## monoclinic InGa$_2$Al$_3$Sb$_6$ [No. 5]
PET-OMat-S+D3(BJ) (machine-learned potential) results
incompressibility: 51 GPa